Task: estimate the a collision-limit estimate on r²SCAN-D4//PBE0-D3(BJ) result for the gas-phase reaction AuCl(NCMe) → AuCl + MeCN (NCMe: acetonitrile) (remark: not checked against measurements).
Answer: log10 of an upper bound on the high-pressure rate constant in s⁻¹ (200 °C) -3.9, log10 of an upper bound on the high-pressure rate constant in s⁻¹ (300 °C) -0.1 and log10 of an upper bound on the high-pressure rate constant in s⁻¹ (400 °C) 2.5

Q: What does a collision-limit estimate on PBE0-D3(BJ) give for the gas-phase reaction W(CO)5(py) → W(CO)5 + pyridine (py: pyridine) (remark: not checked against measurements)?
A: The log10 of an upper bound on the high-pressure rate constant in s⁻¹ (200 °C) is 1.3, the log10 of an upper bound on the high-pressure rate constant in s⁻¹ (300 °C) is 4.4 and the log10 of an upper bound on the high-pressure rate constant in s⁻¹ (400 °C) is 6.6.

Task: estimate the a collision-limit estimate on CCSD(T)//PBE0-D3(BJ) result for the gas-phase reaction SiCl3I → SiCl3 + I (remark: not checked against measurements).
Answer: log10 of an upper bound on the high-pressure rate constant in s⁻¹ (200 °C) -16.2, log10 of an upper bound on the high-pressure rate constant in s⁻¹ (300 °C) -10.4 and log10 of an upper bound on the high-pressure rate constant in s⁻¹ (400 °C) -6.4

Q: What does a collision-limit estimate on ωB97M-V//PBE0-D3(BJ) give for the gas-phase reaction Hf(CH2SiMe3)(NMe2)3 → Hf(NMe2)3 + CH2SiMe3 (remark: not checked against measurements)?
A: The log10 of an upper bound on the high-pressure rate constant in s⁻¹ (200 °C) is -18.5, the log10 of an upper bound on the high-pressure rate constant in s⁻¹ (300 °C) is -11.6 and the log10 of an upper bound on the high-pressure rate constant in s⁻¹ (400 °C) is -6.8.

Q: What does a collision-limit estimate on r²SCAN-D4//PBE0-D3(BJ) give for the gas-phase reaction Mn(SiH3)(CO)5 → Mn(SiH3)(CO)4 + CO (remark: not checked against measurements)?
A: The log10 of an upper bound on the high-pressure rate constant in s⁻¹ (200 °C) is -4.4, the log10 of an upper bound on the high-pressure rate constant in s⁻¹ (300 °C) is -0.5 and the log10 of an upper bound on the high-pressure rate constant in s⁻¹ (400 °C) is 2.2.

Task: estimate the a collision-limit estimate on r²SCAN-D4//PBE0-D3(BJ) result for the gas-phase reaction Hf(CF3)(OMe)3 → Hf(CF3)(OMe)2 + OMe (remark: not checked against measurements; a species has a lower, rearranged form).
Answer: log10 of an upper bound on the high-pressure rate constant in s⁻¹ (200 °C) -34.7, log10 of an upper bound on the high-pressure rate constant in s⁻¹ (300 °C) -25.1 and log10 of an upper bound on the high-pressure rate constant in s⁻¹ (400 °C) -18.3

Task: estimate the a collision-limit estimate on PBE0-D3(BJ) result for the gas-phase reaction Y(iBu)3 → Y(iBu)2 + iBu (remark: not checked against measurements).
Answer: log10 of an upper bound on the high-pressure rate constant in s⁻¹ (200 °C) -9.6, log10 of an upper bound on the high-pressure rate constant in s⁻¹ (300 °C) -4.3 and log10 of an upper bound on the high-pressure rate constant in s⁻¹ (400 °C) -0.6

Task: estimate the a collision-limit estimate on PBE0-D3(BJ) result for the gas-phase reaction B(NCO)3 → B(NCO)2 + NCO (remark: not checked against measurements).
Answer: log10 of an upper bound on the high-pressure rate constant in s⁻¹ (200 °C) -40.3, log10 of an upper bound on the high-pressure rate constant in s⁻¹ (300 °C) -29.9 and log10 of an upper bound on the high-pressure rate constant in s⁻¹ (400 °C) -22.6